bare, unpassivated (1̄11) surface of the monoclinic polymorph of HfO₂, N atom (in C6H18N3Zr; bonded to 2 C and Zr, and to Hf of the surface; one of 2 alike) of the adsorbed product of the step Zr(NMe2)4 → Zr(NMe2)3* + NMe2*, adsorbate coverage of 0.76 per nm²; r2SCAN on r2SCAN+rVV10 geometries (remark: the product may have lower forms); N Bader charge (ground state) -1.34 e; Bader atomic charge q(N) in the core-hole final state, hole charge counted -1.23 e; adsorbate's uptake of Bader electrons in response to core ionisation (overstates the charge transfer) 0.24; CLS_max − CLS_min for N 1s over like atoms (initial state) 0.28 eV
short-circuited IrO₂(100)/Hf₀.₅Zr₀.₅O₂(001)/IrO₂(100) capacitor with a polar Pca2_1 film and O-terminated electrodes, 8 cation planes thick, ordered alloy, rutile IrO2 strained to fit the film, abrupt single-domain model, polarization counted from cubic fluorite, with 1/2 O removed and 1/2 F added for each outermost cation at its top interface; r2SCAN+rVV10 (remark: not checked against measurements; an electrode reconstructed; such voltages were far off in lab checks, mostly with the wrong sign); internal bias voltage at zero displacement field (top minus bottom electron barrier height) -0.42 V